vdW-DF-cx predicts that Sn$_2$HgBi$_2$ in P4/mbm, no. 127 (remark: without LO-TO splitting) has a highest-frequency Γ mode without LO–TO splitting of 112 1/cm.
LDA+SOC predicts that MgZrRhIn in F$\bar{4}$3m, no. 216 (remark: without LO-TO splitting) has a highest-frequency Γ mode without LO–TO splitting of 300 1/cm.
PET-OMat-S (machine-learned potential) predicts that Fe$_3$Pt$_2$Ni in P4/mmm, no. 123 (remark: without LO-TO splitting) has a highest-frequency Γ mode without LO–TO splitting of 255 1/cm.
PBEsol predicts that Cr$_4$ZnC$_2$P in P$\bar{6}$m2, no. 187 (remark: without LO-TO splitting) has a highest-frequency Γ mode without LO–TO splitting of 699 1/cm.
MACE-MPA-0 (machine-learned potential) predicts that TaV$_2$Ge$_6$ in C222, no. 21 (remark: without LO-TO splitting) has a highest-frequency Γ mode without LO–TO splitting of 266 1/cm.
PBEsol predicts that Co$_5$NiCu in R3m, no. 160 (remark: without LO-TO splitting) has a highest-frequency Γ mode without LO–TO splitting of 294 1/cm.
PET-MAD-S 1.6+D3(BJ) (machine-learned potential) gives Hf$_3$Ti$_2$S$_{10}$ in C2/m, no. 12 (remark: without LO-TO splitting) a highest-frequency Γ mode without LO–TO splitting of 365 1/cm.
PET-OMAD-S (machine-learned potential) gives La$_3$Rh$_2$In$_3$ in C2/m, no. 12 (remark: without LO-TO splitting) a highest-frequency Γ mode without LO–TO splitting of 196 1/cm.
PBEsol predicts that MnIr2Al3 in P4/mmm (remark: without LO-TO splitting) has a highest-frequency Γ mode without LO–TO splitting of 425 1/cm.
PBEsol predicts that YScSb$_2$ in Pmmn, no. 59 (remark: without LO-TO splitting) has a highest-frequency Γ mode without LO–TO splitting of 219 1/cm.
PBEsol predicts that V$_4$C$_2$PS in P$\bar{6}$m2, no. 187 (remark: without LO-TO splitting) has a highest-frequency Γ mode without LO–TO splitting of 674 1/cm.
PET-OMat-S (machine-learned potential) gives Nb5Mo4Al in P4/mmm (remark: without LO-TO splitting) a highest-frequency Γ mode without LO–TO splitting of 298 1/cm.
PET-OMat-S (machine-learned potential) predicts that Mn$_2$Al in I4/mmm, no. 139 (remark: without LO-TO splitting) has a highest-frequency Γ mode without LO–TO splitting of 388 1/cm.
PET-OMat-S (machine-learned potential) gives Hf$_2$AlSi$_2$ in Immm, no. 71 (remark: without LO-TO splitting) a highest-frequency Γ mode without LO–TO splitting of 460 1/cm.
PBEsol gives Na3SbCo2O6 in C2/m (remark: without LO-TO splitting) a highest-frequency Γ mode without LO–TO splitting of 580 1/cm.
MACE-MPA-0 (machine-learned potential) gives Ti$_2$Ni$_2$CuAl$_5$ in P4/mbm, no. 127 (remark: without LO-TO splitting) a highest-frequency Γ mode without LO–TO splitting of 409 1/cm.
PET-OMat-S (machine-learned potential) predicts that MoCo$_8$ in I4/mmm, no. 139 (remark: without LO-TO splitting) has a highest-frequency Γ mode without LO–TO splitting of 259 1/cm.
MACE-MPA-0 (machine-learned potential) gives Zr$_4$PtCu in P4/mmm, no. 123 (remark: without LO-TO splitting) a highest-frequency Γ mode without LO–TO splitting of 213 1/cm.
MACE-MPA-0 (machine-learned potential) predicts that Pb$_2$Sn$_4$S$_3$Se$_3$ in P$\bar{3}$m1, no. 164 (remark: without LO-TO splitting) has a highest-frequency Γ mode without LO–TO splitting of 212 1/cm.
PBEsol predicts that CuGaGe in F-43m (remark: without LO-TO splitting) has a highest-frequency Γ mode without LO–TO splitting of 190 1/cm.
PET-OMat-S (machine-learned potential) predicts that Zr$_2$FePd in P4/mmm, no. 123 (remark: doubtful: it relaxed to a cell whose proportions differ from the given one's by over 8%; without LO-TO splitting) has a highest-frequency Γ mode without LO–TO splitting of 198 1/cm.
MACE-MPA-0 (machine-learned potential) gives W$_2$Co$_3$Ni$_3$ in R32, no. 155 (remark: without LO-TO splitting) a highest-frequency Γ mode without LO–TO splitting of 338 1/cm.
EAM (force field) predicts that Ta$_8$W in I4/mmm, no. 139 (remark: without LO-TO splitting) has a highest-frequency Γ mode without LO–TO splitting of 160 1/cm.
PET-OMat-S (machine-learned potential) predicts that Sc$_2$Ag$_3$ in I4/mmm, no. 139 (remark: without LO-TO splitting) has a highest-frequency Γ mode without LO–TO splitting of 207 1/cm.